Simulation summary

(20-23) twin boundary in WC-type WC by r2SCAN => minimum C–C separation 1.58 angstrom, nearest-neighbour C–W spacing (minimum) 2.06 angstrom, minimum W–W separation 2.54 angstrom
Ta6Zn7 (No. 166), r2SCAN structure by r2SCAN => ρ₀λ product along a (constant mean free path approximation) 36.8 ×10⁻¹⁶ Ω m², ρ₀λ product along c (constant mean free path approximation) 22.1 ×10⁻¹⁶ Ω m², resistivity scaling figure of merit ρλ (constant-λ approximation, from orientation-averaged σ) 30.1 ×10⁻¹⁶ Ω m²
gas-phase dissociative ionization e⁻ + InMe2(OCH2CF3) → InMe2⁺ + OCH2CF3 + 2 e⁻ by r2SCAN-D4//ωB97X-D3(BJ) (remark: not checked against measurements) => thermochemical onset at 0 K 9.40 eV
Cu(110) (clean surface), reaction HfCl4 → HfCl3* + Cl*, 1.08 nm² cell by rev-vdW-DF2//r2SCAN+rVV10 (remark: r2SCAN+rVV10 missed its lab check on barriers; the saddle may be that of another motion) => reaction barrier from the adsorbed state 0.57 eV, E_TS relative to the separated reactants -1.22 eV
H-transfer step from adsorbed CH3C(O)CCHC(CCH)CH(CH)CH2 to the Ru(10-15) surface, CH3C(O)CCHC(CCH)CH(CH)CH2* → CH3C(O)CCHC(CCH)CH(C)CH2* + H* by r2SCAN+rVV10//rev-vdW-DF2 (remark: not checked against measurements) => reaction energy with each species adsorbed separately -0.32 eV
CO on the rutile TiO2 (110) surface, bare, coverage 0.87 per nm², intact by RPBE-D3//r2SCAN+rVV10 (remark: depends on the slab's thickness) => E_ads (negative for stable adsorption) -0.40 eV
surface obtained by adsorbing 3.4 HCl per nm² on the bare (111) face of bixbyite-structured In2O3, reaction HCl(g) → HCl(surface, split or whole), 1.78 nm² cell by RPA@PBEsol//r2SCAN+rVV10 (remark: not checked against measurements) => mean differential reaction energy over the range from zero to this coverage -1.79 eV
gas-phase reaction Al(Me-amd)(CH3)2 → Al(Me-amd)(CH3) + CH3, Me-amd: N,N'-dimethylacetamidinate by RPBE//PBE0-D3(BJ) (remark: not checked against measurements) => molar enthalpy of reaction at 298 K 312.0 kJ mol⁻¹
a-In-Zn-O (cation ratio In:Zn = 1:1), O atom (bonded to 3 In and 1 Zn; to 2 In and 1 Zn without the defect; 3.68 Å from the defect) at interstitial H (charge +1; as a hydroxyl; nearest metals In at 2.6 Å, Zn at 2.6 Å, In at 2.7 Å, In at 2.9 Å and In at 3.0 Å) by r2SCAN (remark: such values missed their lab check; a learned potential made the glass; includes a lasting rearrangement of the glass) => ¹⁷O quadrupole coupling C_Q (eQV_zz/h) 2.74 MHz, quadrupole asymmetry parameter η 0.24
gaseous PI2, name: phosphorus diiodide by CCSD(T)//ωB97X-D3(BJ) (remark: not checked against measurements) => vertical ionization energy 8.06 eV, adiabatic ionization energy 8.07 eV, EA (vertical) 1.91 eV, adiabatic electron affinity 2.11 eV, vertical detachment energy (VDE) of the anion 2.10 eV
monolayer MoS2, after adsorbing 2.9 O per nm², 1.40 nm² cell by rev-vdW-DF2//r2SCAN+rVV10 (remark: this coverage is unstable against its neighbours, or a lower structure was missed) => vacuum level offset between the modified and unmodified surfaces (modified minus unmodified), referenced to the bulk-like region of the slab 1.01 eV
single aluminum adatom on the aluminum-terminated (101) face of Os2Al3-structured Ru2Al3, ideal cut, lowest-energy termination by PBEsol (remark: not checked against measurements; this ideal face wouldn't be stable in equilibrium; uses lower magnetic states in which it wasn't relaxed) => effective formation energy (stoichiometric bulk reference, 300 °C) -0.25 eV
low-density amorphous InGaZnO4 (4.75 g/cm³), Zn atom (neighbours O at 1.93, 1.98, 2.04 and 2.09 Å; nearest metal Ga at 2.99 Å; 2.55 Å from the defect) at interstitial H (charge +1; as a hydroxyl; nearest metals Zn at 2.4 Å, In at 2.5 Å, Zn at 2.6 Å, Ga at 3.3 Å and Ga at 3.7 Å) by HSE06 on r2SCAN geometries (remark: such values missed their lab check; a learned potential made the glass) => C_Q (e²qQ/h) of ⁶⁷Zn -15.0 MHz, quadrupole asymmetry parameter η 0.31
β-Si3N4(0001) with 6.0 NH2 and 6.0 NH per nm², band of the N-H stretch of weakly hydrogen-bonded NH bonded to two Si (one mode per cell) at the reacting site after the step N-MoF5* + N2H4 → N-MoF4(NHNH2)* + HF (earlier: MoF6 binds at N-H and loses F as HF; one surface proton had also moved), 1.5 nm² cell by r2SCAN+rVV10 (remark: not checked against measurements; the product may have lower forms) => IR intensity per cell from the dynamic dipole normal to the surface 12 km/mol
gas-phase reaction SbMe2(NMe2) → SbMe2 + NMe2 by ωB97M-V//PBE0-D3(BJ) (remark: not checked against measurements) => bond-breaking enthalpy at 298 K 218.5 kJ mol⁻¹, ΔG_r at 298 K and 1 bar 165 kJ mol⁻¹, ΔG_r at 500 K and 1 bar 128 kJ mol⁻¹, ΔG_r at 700 K and 1 bar 92 kJ mol⁻¹
titanium nitride (No. 225), in compression along [111], other stresses relaxed by PBEsol (remark: not checked against measurements) => theoretical compressive strength at the first true-stress peak 69.8 GPa, engineering compression strain ε_peak corresponding to the peak stress 19.1 %